First-principles data

| Formula | Space group | Case | Functional | Remark | Principal ³¹P hyperfine value (smallest in size) [MHz] | Principal ³¹P hyperfine value (middle in size) [MHz] | Principal ³¹P hyperfine value (largest in size) [MHz] |
|---|---|---|---|---|---|---|---|
| zincblende gallium monophosphide | F-43m, cubic | Ga-on-P antisite defect (Ga_P), charge +1, spin 3/2, about Td symmetry, nucleus: P with 4 Ga at 2.34 to 2.37 Å, 3.88 Å from the atom with the most spin, mean of 12 alike | DFT-HSE06 | the ground state is unsure; the isotropic part lacks core polarization | 9.39 | 9.43 | 30.6 |